Computed values

According to r²SCAN+rVV10, BeGeSb2 (No. 122) has a largest longitudinal-mode acousto-optic figure of merit of 50.65 10⁻¹⁵ s³/kg, a maximum Brillouin figure of merit n⁷p²/(ρv) of 1179 10⁻⁹ m² s/kg, a pressure coefficient of the mean refractive index of -22.68 10⁻³ per GPa and a maximum stress-optic coefficient of 26.05 per TPa.
At the r²SCAN+rVV10 level, Cs2ZnSnTe4 (I-42m) shows a largest longitudinal-mode acousto-optic figure of merit of 182.41 10⁻¹⁵ s³/kg, a maximum Brillouin figure of merit n⁷p²/(ρv) of 2029 10⁻⁹ m² s/kg, a pressure coefficient of the mean refractive index of 67.13 10⁻³ per GPa and a maximum stress-optic coefficient of 93.5 per TPa.
At the r²SCAN+rVV10 level, Ga4SnSb2Se (No. 121) shows a largest longitudinal-mode acousto-optic figure of merit of 303.07 10⁻¹⁵ s³/kg, a maximum Brillouin figure of merit n⁷p²/(ρv) of 18140.8 10⁻⁹ m² s/kg, a pressure coefficient of the mean refractive index of -66.14 10⁻³ per GPa and a maximum stress-optic coefficient of 20.1 per TPa.
At the r²SCAN+rVV10 level, Cs2S5 (P212121) shows a largest longitudinal-mode acousto-optic figure of merit of 124.82 10⁻¹⁵ s³/kg, a maximum Brillouin figure of merit n⁷p²/(ρv) of 1150.1 10⁻⁹ m² s/kg and a pressure coefficient of the mean refractive index of 75.49 10⁻³ per GPa.
At the r²SCAN+rVV10 level, BiO2 (bismuth dioxide) (No. 15) shows a largest longitudinal-mode acousto-optic figure of merit of 25.21 10⁻¹⁵ s³/kg, a maximum Brillouin figure of merit n⁷p²/(ρv) of 372 10⁻⁹ m² s/kg, a pressure coefficient of the mean refractive index of 2.61 10⁻³ per GPa and a maximum stress-optic coefficient of 22.86 per TPa.
According to r²SCAN+rVV10, MgZn3Se4 (I-42m) has a largest longitudinal-mode acousto-optic figure of merit of 3.26 10⁻¹⁵ s³/kg, a maximum Brillouin figure of merit n⁷p²/(ρv) of 15.7 10⁻⁹ m² s/kg, a pressure coefficient of the mean refractive index of -1.76 10⁻³ per GPa and a maximum stress-optic coefficient of 20.54 per TPa.
According to r²SCAN+rVV10, alpha-cuprous aluminum tetrachloride has a largest longitudinal-mode acousto-optic figure of merit of 25.40 10⁻¹⁵ s³/kg, a maximum Brillouin figure of merit n⁷p²/(ρv) of 416 10⁻⁹ m² s/kg, a pressure coefficient of the mean refractive index of 35.61 10⁻³ per GPa and a maximum stress-optic coefficient of 23.87 per TPa.
According to r²SCAN+rVV10, orthorhombic calcium zirconate has a largest longitudinal-mode acousto-optic figure of merit of 0.36 10⁻¹⁵ s³/kg, a maximum Brillouin figure of merit n⁷p²/(ρv) of 43.3 10⁻⁹ m² s/kg, a pressure coefficient of the mean refractive index of 0.32 10⁻³ per GPa and a maximum stress-optic coefficient of 4.83 per TPa.